Computed values

Calculations on MgScCu2 intermetallic (Fm-3m) (biaxially strained by -2% in the (111) plane) with DFT (PBEsol) yield a density of electronic states g(E) within roughly 0.2 eV on either side of the Fermi level of 0.673 states/eV per atom, a mean Fermi velocity ⟨vF⟩ of 4.887 10⁵ m/s, a strain energy per atom of 7.637 meV/atom and an average in-plane stress (tensile positive) of -3.964 GPa.
Calculations on Ti3W5 (Cmmm) with SCAN+rVV10 yield a density of electronic states g(E) within roughly 0.2 eV on either side of the Fermi level of 1.233 states/eV per atom.
Calculations on Y2AlSi2 (yttrium aluminum silicide) (Immm) with AM05 yield a density of electronic states g(E) within roughly 0.2 eV on either side of the Fermi level of 0.476 states/eV per atom.
With WC, we obtain for GaSiSb (P-3m1) (on the lattice of GaGeSb) a density of electronic states g(E) within roughly 0.2 eV on either side of the Fermi level of 0.063 states/eV per atom.